DFT results

HSE06 gives Rh<sub>3</sub>Cd<sub>2</sub>Sb in P-3m1 a theoretical band gap of 0.00 eV. r2SCAN+SOC predicts that CdAt<sub>2</sub> in R-3m (at 1 GPa) has a theoretical band gap of 1.03 eV. r²SCAN gives C15 NbCo<sub>2</sub> in Fd-3m (+2% biaxial strain in the (001) plane) a theoretical band gap of 0.00 eV. In the lab, unstrained NbCo2 (MgCu2 type, Fd-3m) shows a band gap of 0 eV (a metal, no gap). HSE06 predicts that Ti2FeB6 in R-3m has a theoretical band gap of 0.00 eV.